Computed values

Calculations on a free-standing 1.14 nm thick (001) film of TaP [I41md] (8 atomic layers, unlike faces with the top one Ta-terminated, with 9 F atoms/nm² adsorbed in an ordered layer on the top face) with RPBE on rescaled r²SCAN geometries (remark: not checked against measurements) yield a [E(slab + n F) − E(slab) − (n/2) E(F₂)]/n without ZPE of -4.60 eV.

Calculations on the Mg–H complex (Mg_C–Hᵢ) in diamond (C) (charge 0, spin 1/2, about Cs symmetry, nucleus: C with 4 C at 1.50 to 1.55 Å, 2.33 Å from the atom with the most spin, mean of 2 alike) with DFT-HSE06 yield an isotropic HFCC for ¹³C of 13.7 MHz, a dipolar ¹³C hyperfine coupling constant T (A∥ = a_iso + 2T) of 2.76 MHz, a Voronoi atomic spin population ρ of 0.019 electrons, a l = 0 projected spin population in the atom's PAW sphere of 0.002 electrons and a p contribution to the site's PAW-sphere spin magnetisation of 0.013 electrons.

With transition-state theory with Eckart tunneling on ωB97M-V//ωB97X-D3(BJ), we obtain for the gas-phase elimination of Hacac (enol acetylacetone) from Co(acac)2 + HI, forming Co(acac)I (Hacac: acetylacetone (enol), acac: acetylacetonate) (remark: this method missed its lab check on rates; overstated, as the saddle lies below the reactants) a log10 of the bimolecular rate constant in cm³/(molecule·s) at 100 °C (high-pressure limit) of -12.9, a log10 of the bimolecular rate constant in cm³/(molecule·s) at 200 °C (high-pressure limit) of -13.0, a log10 of the bimolecular rate constant in cm³/(molecule·s) at 300 °C (high-pressure limit) of -13.0 and a log10 of the bimolecular rate constant in cm³/(molecule·s) at 400 °C (high-pressure limit) of -13.0.

With r²SCAN on r²SCAN+rVV10 geometries, we obtain for a surface Ge atom (bonded to 3 Ge, and to Si of the adsorbate; level with the adsorbate-free surface's top heavy atom) beside the adsorbed product of the step Ge-H* + SiCl4 → Ge-SiCl3* + HCl on hydrogen-passivated Ge(100)-2×1 surface with a single H on every dimer atom (surface coverage 0.78 nm⁻²) (remark: the product may have lower forms) an initial-state Bader charge of Ge (no core hole) of -0.07 e and a final-state partial charge on Ge from Bader analysis, including the charge of the core hole of -0.55 e.